Computed values

1. 4H-carborundum (#186), iron at an interstitial site, spin magnetic moments of 2 and 1 μB in charge states 0 and -1, respectively: HISS (remark: such values missed their lab check) full width at half maximum of the emission band at 0 K for hole capture at charge -1 0.35 eV
2. β-trisilicon tetranitride, nitrogen-on-silicon antisite defect, spin magnetic moments of 0 and 1 μB in charge states -1 and -2, respectively: DFT (r2SCAN) (remark: such values missed their lab check) spectral width of the emission at T = 0 K (e⁻ capture, initial q = -1) 0.62 eV, full width at half maximum of the emission band at 0 K for hole capture at charge -2 0.63 eV